First-principles data

Calculations on La3GaOS5 in Pnma with r2SCAN shifted to the HSE06 gap yield a long-wavelength refractive index of 2.49, an ε$_∞$ of 6.22, a refractive index at 589 nm of 2.65, a long-wavelength birefringence of 0.034, a Δn at 589 nm of 0.029 and a direct optical absorption onset E$_{onset}$ at 1 μm⁻¹ of 2.64 eV. With DFT (r2SCAN), we obtain for Nb4GeC2As in P-6m2 an unscreened Drude plasma energy of 4.29 eV, an unscreened plasma energy (minimum over polarisation directions) of 4.09 eV, a first (lowest) plasmon energy of 20.61 eV, a plasmonic FOM (−Re ε/Im ε) at 633 nm of 0.06, a total solar absorptance of an opaque surface of 43 % and a daylight transmission at 10 nm thickness of 24 %. Calculations on CdCsHSe$_2$ in Cmme with r2SCAN+rVV10 yield a DOS effective mass m$_d$* of the conduction band of 0.24 m_e, an effective density of states in the conduction band at 300 K of 3e+18 cm^-3, a gap to the next-higher conduction band of 0.95 eV, a hole effective mass m$_h$* of 1.1 m_e, a m*$_{DOS}$,h of 1.8 m_e and an effective DOS N$_v$ (T = 300 K) of 6.1e+19 cm^-3. Calculations on GaZnHf in P-6m2 with DFT (r2SCAN) yield a PDOS(E$_F$) of hafnium 5d orbitals per eV per atom of Hf of 0.73, a PDOS(E$_F$) of zinc 3d orbitals per eV per atom of Zn of 0.018, a PDOS(E$_F$) of gallium 4s orbitals per eV per atom of Ga of 0.011 and a PDOS(E$_F$) of gallium 4p orbitals per eV per atom of Ga of 0.12. With hybrid DFT (HSE06), we obtain for Tm$_3$HoRb$_4$Se$_8$ in R-3m (remark: 4f levels left out) a calculated VBM–CBM gap of 2.74 eV. Calculations on RbGdHgTe3 in Cmcm with r2SCAN+rVV10 yield an electron mass parallel to the a-axis of 0.20 m_e, a c-axis electron effective mass of 0.36 m_e and a b-axis electron effective mass of 0.52 m_e. Calculations on AgPdCa$_2$ in P4/mmm with DFT (r2SCAN) yield a ΔH$_f$ of -0.48 eV per atom. With DFT (r2SCAN), we obtain for AlPt$_2$Sc$_2$ in C2/c a CIE 1976 lightness of 75, an a* (CIELAB colour) of 3, a colour coordinate b* of 6 and a C* value in CIELAB color space of 7. With r2SCAN+rVV10, we obtain for Sn$_2$Bi$_2$Se$_5$ in P-3m1 a Se 4p orbital occupancy per atom of 4.5 and a Se 4p-band center vs. VBM (occupied states) of -2.89 eV. With DFT (r2SCAN), we obtain for EuSrLiPoO$_6$ in Pc a magnetic polarization J of 0.53 T. With r2SCAN+rVV10, we obtain for SnBa$_2$Br in C2/m a 450 nm reflectance of 35 %, a 550 nm reflectance of 33 %, a 633 nm reflectance of 33 % and a 650 nm reflectance of 33 %. Calculations on Ba$_5$P$_2$O$_2$ in Fmmm with r2SCAN+rVV10 yield an average electron effective mass of 0.44 m_e.